the gas-phase reaction BHI2 → BI2 + H was studied in RPBE//PBE0-D3(BJ) (remark: not checked against measurements), where its reaction enthalpy at 298 K equals 390.7 kJ/mol.

Within r²SCAN+rVV10//PBE0-D3(BJ), the gas-phase reaction Al(C2H5)2Cp → Al(C2H5)Cp + C2H5 (remark: not checked against measurements) is found to have a reaction enthalpy at 298 K of 270.6 kJ/mol.

the gas-phase reaction MoF6 + CH3OH → Mo(CH3O)F5 + HF was studied in CCSD(T)//ωB97X-D3(BJ) (remark: the same calculation in ωB97M-V missed its lab check on transition metals' reaction enthalpies), where its enthalpy of reaction at 298 K equals -46.1 kJ/mol.

Within ωB97M-V//ωB97X-D3(BJ), the protonolysis reaction WF6 + (CH3)3CNH2 → W((CH3)3CNH)F5 + HF in the gas phase (remark: this method missed its lab check on transition metals' reaction enthalpies) is found to have an enthalpy of reaction at 298 K of 33.2 kJ/mol, a ΔG of reaction at 100 °C and 1 bar of 38.4 kJ/mol, a ΔG of reaction at 200 °C and 1 bar of 40.5 kJ/mol, a ΔG of reaction at 300 °C and 1 bar of 42.5 kJ/mol and a ΔG of reaction at 400 °C and 1 bar of 44.5 kJ/mol.

Within r²SCAN+rVV10//PBE0-D3(BJ), the gas-phase reaction Al(C2H5)F2 → AlF2 + C2H5 (remark: not checked against measurements) is found to have a reaction enthalpy at 298 K of 300.2 kJ/mol.

Within PBE0-D3(BJ), the gas-phase reaction SnMe3Et → SnHMe3 + C2H4 (remark: not checked against measurements) is found to have a reaction enthalpy at 298 K of 119.0 kJ/mol and an entropy of reaction at 298 K and 1 bar of 140 J/(mol K).

Within PW6B95-D3(BJ)//ωB97X-D3(BJ), the exchange reaction SnCl2(g) + Al(CH3)3(g) → Sn(CH3)Cl(g) + Al(CH3)2Cl(g) (remark: not checked against measurements) is found to have an enthalpy of reaction at 298 K of -12.5 kJ/mol.

Within ωB97M(2)//PBE0-D3(BJ), the gas-phase reaction Pd(hfac)2 + H2O → Pd(OH)(hfac) + Hhfac (hfac: hexafluoroacetylacetonato) (remark: not checked against measurements) is found to have a reaction enthalpy at 298 K of 195.3 kJ/mol.

Within ωB97M-V//PBE0-D3(BJ), the gas-phase reaction CH2CHNH2 → CH2CNH + H2 (remark: not checked against measurements) is found to have a reaction enthalpy at 298 K of 131.4 kJ/mol.

Within r²SCAN-D4//ωB97X-D3(BJ), the exchange reaction TiCl4(g) + SiH2Cl2(g) → TiHCl3(g) + SiHCl3(g) (remark: not checked against measurements) is found to have an enthalpy of reaction at 298 K of 90.3 kJ/mol.

Within r²SCAN-D4//ωB97X-D3(BJ), the gas-phase addition MoO2F2 + SiH4 → MoH(O)(SiH3O)F2 (remark: not checked against measurements) is found to have an enthalpy of reaction at 298 K of -38.0 kJ/mol.

the gas-phase reaction Ag(acac) + H2O → Ag(OH) + Hacac (acac: acetylacetonato) was studied in r²SCAN-D4//PBE0-D3(BJ) (remark: not checked against measurements), where its reaction enthalpy at 298 K equals 81.8 kJ/mol.